Calculated properties

Within DFT-r2SCAN, TiPd3Zn2 (P4/mmm) is found to have a unit-cell edge length a of 2.875 Å, a c lattice constant of 10.47 Å, a ρ_calc of 9.556 g/cm³, a ⟨d_NN⟩ of 2.658 Å and an average distance between Ti and its 12 nearest neighbours of 2.800 Å.